DFT results

1. 4H-SiC, hydrogen at the carbon position, 4H, C k site, -1 charge state, off-center H, free-carrier scattering neglected, defect concentration 1×10²⁰ cm⁻³, directionally averaged: PBEsol (partly with r²SCAN force constants) + T-matrix and Boltzmann transport (remark: the same calculation in r2SCAN missed its lab check on dopants that give free carriers; the defect's scattering is probably a little low; from a small supercell, whose images affect the defect strongly; rough, as a distortion around the defect is nearly unstable) thermal conductivity (lattice part, 200 K) 135 W/(m·K), thermal conductivity (lattice part, 400 K) 83.3 W/(m·K), thermal conductivity (lattice part, 600 K) 63.8 W/(m·K)
2. zinc telluride ZnTe, tin at the zinc position, q = 0, Sn displaced into an interstitial–vacancy-like geometry, n_def = 1 × 10²⁰ cm⁻³: PBEsol (partly with r²SCAN force constants) + T-matrix and Boltzmann transport (remark: the same calculation in r2SCAN missed its lab check) thermal conductivity (lattice part, 200 K) 10.6 W/(m·K), thermal conductivity (lattice part, 400 K) 6.60 W/(m·K), thermal conductivity (lattice part, 600 K) 4.78 W/(m·K)
3. zinc-blende Ge₀.₅Si₀.₅ (space group F-43m, No. 216), carbon in an interstitial position, ordered configuration, +1 charge state, spin moment 1 μB, carrier scattering excluded, defect density 1e20 cm⁻³: HSE06 (partly with r²SCAN force constants) + T-matrix and Boltzmann transport (remark: the same calculation in r2SCAN missed its lab check on dopants that give free carriers; leaves out scattering by the defect's spin or reorientation; from a small supercell, whose images affect the defect strongly; the real, disordered material conducts heat much less well) thermal conductivity (lattice part, 200 K) 65.6 W/(m·K), thermal conductivity (lattice part, 400 K) 38.6 W/(m·K), thermal conductivity (lattice part, 600 K) 29.3 W/(m·K)
4. wurtzite InN (space group P63mc), Y on In's site, neutral, 1e20 defects/cm³, averaged over directions: HSE06 (partly with r²SCAN force constants) + T-matrix and Boltzmann transport (remark: the same calculation in r2SCAN missed its lab check) thermal conductivity (lattice part, 200 K) 147 W/(m·K), thermal conductivity (lattice part, 400 K) 71.5 W/(m·K), thermal conductivity (lattice part, 600 K) 46.2 W/(m·K)
5. c-BP, fluorine at the phosphorus position, 1×10²⁰ defects per cm³ in the -1 charge state, 1 unpaired spin each, F displaced from the lattice site, without phonon-carrier scattering: PBEsol (partly with r²SCAN force constants) + T-matrix and Boltzmann transport (remark: the same calculation in r2SCAN missed its lab check on dopants that give free carriers; leaves out scattering by the defect's spin or reorientation; from a small supercell, whose images affect the defect strongly) thermal conductivity (lattice part, 200 K) 216 W/(m·K), thermal conductivity (lattice part, 400 K) 106 W/(m·K), thermal conductivity (lattice part, 600 K) 77.7 W/(m·K)
6. aluminum nitride AlN, iron at the aluminum position, 1 × 10^20 defects per cm^3, each with charge +2 and 3 unpaired electrons, no scattering by free carriers, mean over crystal directions: r²SCAN + T-matrix and Boltzmann transport (remark: this method missed its lab check on dopants that give free carriers; the defect's scattering is probably a little low; leaves out scattering by the defect's spin or reorientation; rough, as its electronic state depends on the k-points; the force constants are rough) thermal conductivity (lattice part, 200 K) 167 W/(m·K), thermal conductivity (lattice part, 400 K) 97.7 W/(m·K), thermal conductivity (lattice part, 600 K) 72.5 W/(m·K)